DFT results

OH-terminated amorphous HfO2 (6.7 OH nm⁻²), reaction O-H* + Y(MeCp)3 → O-Y(MeCp)2* + MeCpH (Y(MeCp)3 = tris(methylcyclopentadienyl)yttrium) at a full inhibitor layer of (dimethylamino)trimethylsilane (bound by SiMe3(NMe2) + H* → SiC3H9* + C2H7N; 2.5 per nm²), cell footprint 1.19 nm², gas pressure set to 10 Pa by transition-state theory on rev-vdW-DF2//r2SCAN+rVV10 (remark: not checked against measurements; a surface atom is drawn up, over an unknown barrier; one patch of a glass that a learned potential made; with estimated vibrations) → activation energy from the local Arrhenius slope for gaseous product desorption at 250 °C 0.57 eV, log10[k_des(product) (s⁻¹)] at 250 °C 11.6